Relaxed structures from a DFT study of the recoil ejection of F from the surface of initially bare Mo(110), then modified (added F: 21.5 per nm²)

They can include metastable forms, forms that only their symmetry keeps from distorting, and reference structures, such as a clean host or a free molecule. Many lattices were held, and may come from another functional. Learned potentials proposed many of the starting structures, and made any amorphous part.

A slab (18 F and 60 Mo atoms, net moment 0.7 μB), relaxed in r2SCAN with the first 24 atoms held:
78
Lattice="10.4275 0 0 -3.7918 8.0437 0 0 0 28.7" pbc="T T F"
Mo 1.422 0.67 2
Mo 6.636 0.67 2
Mo -0.948 2.011 2
Mo 4.266 2.011 2
Mo 1.896 3.352 2
Mo 7.11 3.352 2
Mo -0.474 4.692 2
Mo 4.74 4.692 2
Mo -2.844 6.033 2
Mo 2.37 6.033 2
Mo 0 7.373 2
Mo 5.214 7.373 2
Mo 0 0 4.223
Mo 5.214 0 4.223
Mo 2.844 1.341 4.223
Mo 8.058 1.341 4.223
Mo 0.474 2.681 4.223
Mo 5.688 2.681 4.223
Mo -1.896 4.022 4.223
Mo 3.318 4.022 4.223
Mo 0.948 5.363 4.223
Mo 6.162 5.363 4.223
Mo -1.422 6.703 4.223
Mo 3.792 6.703 4.223
Mo 1.419 0.691 6.448
Mo 4.267 2.013 6.437
Mo 9.473 1.991 6.449
Mo -0.465 4.687 6.421
Mo 4.755 4.691 6.426
Mo 2.37 6.039 6.424
Mo 6.619 0.676 6.458
Mo 1.893 3.354 6.46
Mo 7.109 3.365 6.465
Mo -2.834 6.04 6.468
Mo -0.001 7.371 6.456
Mo 5.223 7.357 6.454
Mo 3.302 4.028 8.631
Mo 3.773 6.692 8.62
Mo 2.838 1.307 8.702
Mo 8.077 1.354 8.663
Mo 0.463 2.719 8.721
Mo 5.708 2.67 8.685
Mo 8.544 3.993 8.674
Mo 6.16 5.331 8.744
Mo 0.94 5.36 8.68
Mo -1.4 6.695 8.653
Mo 1.447 8.034 8.677
Mo -3.784 8.034 8.76
Mo 1.416 0.672 10.716
Mo 6.713 0.633 10.839
Mo 4.162 2.007 10.804
Mo 4.734 4.642 10.775
Mo -0.551 4.807 10.828
Mo 2.373 5.967 10.83
Mo 9.384 1.925 10.928
Mo 7.268 3.354 10.925
Mo -2.659 5.953 10.895
Mo 5.051 7.294 10.862
Mo 2.117 3.359 10.957
F 0.513 6.362 11.706
F 5.084 0.723 12.095
F 0.709 2.234 12.112
F 5.459 3.28 12.159
F 9.667 0.393 12.339
F 5.467 5.877 12.286
F 3.303 7.264 12.33
F -2.094 7.386 12.27
F 7.709 1.968 12.415
F 3.063 2.292 12.505
F 2.223 4.72 12.496
F 7.563 4.65 12.511
F -0.402 4.352 12.895
F 0.78 5.935 14.653
F 1.263 3.348 14.816
F -1.335 2.939 14.857
Mo -0.258 4.44 14.946
F -1.788 5.529 14.983
F -0.132 4.477 16.789
